[RPBE//rev-vdW-DF2] reaction MoO2I2(g) + 2 NH3(g) → Mo(s) + N2(g) + 2 H2O(g) + 2 HI(g) (remark: this method missed its lab check, putting depositions too far uphill): electronic reaction energy = 2.43 eV, reaction free energy with each gas at 1 bar (200 °C) = 0.89 eV, reaction free energy with each gas at 1 bar (300 °C) = 0.63 eV, reaction free energy with each gas at 1 bar (400 °C) = 0.37 eV
[rev-vdW-DF2] reaction Rh(hfac)(CO)2(g) + 1/2 SiH4(g) → Rh(s) + 1/2 SiH3OC(CF3)(CHC(CF3)(O))(g) + 1/2 Hhfac(g) + 2 CO(g), Hhfac: hexafluoroacetylacetone (enol), hfac: hexafluoroacetylacetonate (remark: this method missed its lab check, putting depositions too far uphill): electronic reaction energy = 1.05 eV, reaction free energy with each gas at 1 bar (200 °C) = -0.13 eV, reaction free energy with each gas at 1 bar (300 °C) = -0.36 eV, reaction free energy with each gas at 1 bar (400 °C) = -0.59 eV